We ran r2SCAN+rVV10//rev-vdW-DF2 on the reaction CH3CO* + O* → CH2CO* + OH* on Ru(0001) (remark: not checked against measurements) and found that its ΔEr (each adsorbed species calculated separately) is 0.49 eV.
We ran ωB97M-V//ωB97X-D3(BJ) on the gas-phase dissociation GeMe3(tBu) → GeMe2(tBu) + CH3 (remark: not checked against measurements) and found that its bond cleavage energy at 0 K is 3.44 eV.
When an In atom (bonded to 6 O; 3.59 Å from the defect) at interstitial H (charge -1; as H on metal; nearest metals In at 1.9 Å, In at 2.2 Å, In at 2.5 Å, In at 3.4 Å and In at 3.6 Å) in a-In–Ga–Zn–O with cation ratio In:Ga:Zn = 10:1:1 is calculated with LAK on r2SCAN geometries (remark: such values missed their lab check, which had only other elements; a learned potential made the glass; usually not the lowest form at this charge; includes a lasting rearrangement of the glass; the sign means little, as η is near 1), the C_Q (e²qQ/h) of ¹¹⁵In is -56 MHz.
When Pd/Si-terminated Fe2P-type Pd2Si(0001) with one adsorbed O atom per cell (cut with its top layer 1.75 Å above the next (Pd/Si) layer, termination variant 1, 145 Å² surface cell) is calculated with r²SCAN (remark: not checked against measurements), the share of surface-reflected electrons that conserve k∥ is 0.80 and the interband share of electron reflection is 0.20.
When the reaction HCl(g) → HCl(surface, split or whole) on hydroxylated (101) surface of α-cristobalite SiO2, initially with 4.9 single silanol groups nm⁻², after adsorbing 0.6 HCl nm⁻² (1.63 nm² cell) is calculated with rev-vdW-DF2//r2SCAN+rVV10 (remark: not checked against measurements), the mean ΔE_rxn from zero up to this coverage is -0.45 eV.
We ran r²SCAN on N at the Ir(111)/TaN(0001) coincidence interface with Ta-terminated WC-type TaN (one solute atom per 1.02 nm², matched at 16:13 surface cells, rotated by 13.9°, TaN strained by 2.7% and 2.7%) (remark: this method missed its lab check; an idealized interface, with no sites tried inside the TaN; the host has moments that may be an artifact; the conductor would break within itself first) and found that its Rice-Wang change in work of separation per solute atom, solute on the Ir fracture surface (negative if embrittling) is 0.01 eV and its change in the Griffith work of interfacial separation due to the solute (solute on the Ir fracture surface) is 0.00 J/m^2.
We ran LAK on r2SCAN geometries on a Ga atom (bonded to 4 O; 3.98 Å from the defect) at an O vacancy holding one H (charge -1; as H on metal; the missing O was bonded to 1 Ga and 3 Zn; nearest metals Zn at 2.0 Å, Ga at 2.2 Å, Zn at 2.5 Å, Zn at 2.5 Å and Zn at 2.7 Å) in amorphous InGaZnO4 with a low mass density of 5.53 g cm⁻³ (remark: such values missed their lab check; a learned potential made the glass; it may ionize in a larger cell; metals trap two of the electrons, and in HSE06 such forms are almost never as stable as charge +1) and found that its ⁷¹Ga quadrupole coupling C_Q (eQV_zz/h) is 24.4 MHz.
When interstitial O in alpha-Al2O3 (R-3c) (charge +1, spin 1/2, about C1 symmetry, nucleus: O with 4 Al at 1.87 to 1.99 Å, 2.34 Å from the atom with the most spin) is calculated with DD-PBE0 on HSE06 geometries, the isotropic ¹⁷O HFCC is -7.56 MHz, the b(¹⁷O) in A∥ = a + 2b is -6.46 MHz, the ¹⁷O CQ is 2.06 MHz and the N↑ − N↓ in the atom's Voronoi cell is 0.033 electrons.
We ran HSE06+rVV10 on r2SCAN+rVV10 geometries on Ir adatom on a free-standing 1T-HfSe2 monolayer with a nearest-neighbour Se divacancy across the layer, one vacancy in the top and one in the bottom face (where it lands, in a periodic sheet of 46 atoms) (remark: the spin state depends on the k-mesh) and found that its highest occupied eigenvalue aligned to the electrostatic vacuum potential on the atom's side is -4.95 eV and its E_LUMO − E_vac (atom side) is -4.62 eV.
We ran PBE0-D3(BJ)//ωB97X-D3(BJ) on the gas-phase ion-pair formation e⁻ + BCl3(NHMe2) → BCl2(NHMe2)⁺ + Cl⁻ + e⁻ (remark: not checked against measurements) and found that its 0 K thermochemical limit for the reaction is 6.65 eV.
When one Cl2 molecule in fluorosilicate glass (SiOF) with 7 atomic percent fluorine (model composition Si36F8O68) (at one cell's lowest site, centred 3.38 Å from the nearest atom of the undisturbed glass, closest contact Cl to F 2.82 Å) is calculated with PBE0-D3(BJ) on r2SCAN+rVV10 geometries (remark: not checked against measurements; the glass is a bond-switching model), the energy of solution from the gas phase (negative if energetically favourable) is -0.54 eV.
When the splitting of a free InCl3(OH2) molecule into neutral InCl2(OH2) and Cl fragments is calculated with B2GP-PLYP-D3(BJ)//ωB97X-D3(BJ) (remark: not checked against measurements), the bond cleavage energy at 0 K is 3.80 eV.
We ran PBEsol on S replacing Si at the (211) twin in C11b-structured MoSi2 (one solute atom per 0.85 nm²) (remark: not checked against measurements) and found that its E_seg at the most stable segregation site, relative to a substitutional site in bulk MoSi2 (negative if bound) is -1.09 eV.
When wurtzite AlN with Li on 8.33% of the cation sites and Ti on 16.7% of the cation sites (stress-free, one quasi-random Al36Ti8Li4N48 cell) is calculated with HSE06 (remark: this method missed its lab check), the calculated energy gap (counting any defect levels) is 2.21 eV.
We ran RPBE on r2SCAN+rVV10 geometries on single Mo atom on bicrystalline freestanding monolayer h-BN, 21.8° tilt boundary, 5-7 ring structure with B-B bonds (remark: the same calculation in r2SCAN+rVV10 missed its lab check) and found that its binding strength at the deepest site, measured from the isolated atom (positive if bound) is 0.31 eV, its energy at the penetration transition state, referenced to the free atom is 2.35 eV, its energy relative to an adatom on the pristine sheet at its deepest site is -0.43 eV and its energy change from an adatom on the pristine sheet to the transition state for crossing the sheet is 2.22 eV.
We ran LAK on r2SCAN geometries on a Zn atom (neighbours O at 1.87, 1.92, 2.08 and 2.44 Å; nearest metal Ga at 3.10 Å; 2.49 Å from the defect) at an O vacancy (charge +2; the missing O was bonded to 1 In, 2 Ga and 1 Zn; nearest metals Ga at 2.4 Å, Zn at 2.5 Å, In at 2.5 Å, Ga at 2.8 Å and Ga at 3.6 Å) in a-In–Ga–Zn–O with cation ratio In:Ga:Zn = 1:2:1 (remark: such values missed their lab check; a learned potential made the glass; the sign means little, as η is near 1) and found that its ⁶⁷Zn quadrupole coupling C_Q (eQV_zz/h) is 37.8 MHz and its electric-field-gradient (EFG) asymmetry η is 0.99.
We ran r2SCAN + one-dimensional multiphonon theory with HSE06 coupling on a V(O) center in beta-gallium oxide (on the O site with 3 Ga neighbours at a mean 1.91 Å, net spin 1 μB at charge +1 and 0 μB at charge 0, in a metastable form at charge 0) (remark: one charge is never the lowest (negative U); from an extrapolated curve; near or past the s-wave limit, so it only shows fast capture; such values missed their lab check badly, and real capture can be far faster) and found that its electron capture cross section by direct multiphonon emission at 300 K for the defect in charge state +1 is 2.6e-12 cm².
We ran PBEsol on r2SCAN geometries on the inversion domain boundary of the type IDB* on (11-20) in hexagonal InN (indium nitride) (P63mc, #186) (remark: not checked against measurements) and found that its fault energy per unit area is 240 mJ/m².
When the transition state of the gas-phase ligand exchange MoO2F2 + SiH3N(CH3)2 → MoO2(N(CH3)2)F + SiH3F (singlet path) is calculated with ωB97X-D3(BJ), the Si···F separation in the nascent bond is 1.78 Å and the forming-bond Si-F Mayer BO is 0.63.
We ran r²SCAN on a Ge(Ta) center in cubic TaC (tantalum carbide) (Fm-3m, #225) (remark: not checked against measurements) and found that its defect formation energy of dissolved Ge, chemical potentials fixed by bulk Ge and bulk Ta is 4.81 eV.
We ran transition-state theory on HSE06-D3(BJ)//r2SCAN+rVV10 on the reaction Ru(PhEt)(Et-chd·H)* + H2 → RuH(PhEt)(Et-chd·H)* + H* (with that H on an atom that held the fragment) on amorphous TiO2 (4.1 OH/nm²) after the reaction O-H* + Ru(PhEt)(Et-chd) → O-Ru(PhEt)(Et-chd·H)* (1.46 nm² cell, gas at 10 Pa) (remark: not checked against measurements; a lower path may exist; one patch of a glass that a learned potential made; the precursor's own reaction is doubtful; with estimated vibrations) and found that its log10 k_fwd (k_fwd in s⁻¹, adsorbed reactant) at 250 °C is 0.4.
We ran ωB97X-D3(BJ) on the gas-phase TS for protolytic formation of Nb(NH2NH)Cl4 from NbCl5 and N2H4 with release of HCl (singlet path, step 2 of 2) and found that its length of the Nb–Cl bond that is cleaved in the reaction is 4.02 Å, its Mayer bond index of the Nb-Cl bond that the reaction cleaves is 0.05, its length of the H–N bond that is cleaved in the reaction is 1.16 Å, its Mayer bond index of the H-N bond that the reaction cleaves is 0.58, its Nb–N distance (bond formed in the reaction) is 2.14 Å and its MBO(Nb–N) for the bond formed during the reaction is 1.29.
We ran r²SCAN on the O-site N dopant in amorphous InGaZnO (In/Ga/Zn = 3/2/1) (at an O site originally bonded to Ga at 1.84 Å, In at 2.08 Å, In at 2.11 Å) (remark: a learned potential made the glass; not checked against measurements, and a related check on crystals missed; the RPA puts such levels lower in energy; one site in one model) and found that its Ec − ε(+1/−1) is 0.23 eV.
When 1L-MoSe2 on 1L-WSe2 (antiparallel, AbA BaB) (sites lettered from the bottom, anions in capitals, strained to a common lattice, doped by two symmetric gates, carriers at 300 K, atoms held fixed, steps are vacuum above minus below, each extrapolated to the plane midway between the outermost atoms) is calculated with r2SCAN+rVV10 (remark: this method missed its lab check), the potential step at a hole density of 3×10¹³ cm⁻² is -91.9 mV, the potential step at a hole density of 1×10¹³ cm⁻² is -56.1 mV, the potential step at a hole density of 0.3×10¹³ cm⁻² is -41.4 mV, the potential jump at n = p = 0 is -34.7 mV, the potential step at an n-type carrier density of 0.3×10¹³ cm⁻² is -59.7 mV and the potential step at an n-type carrier density of 1×10¹³ cm⁻² is -108.8 mV.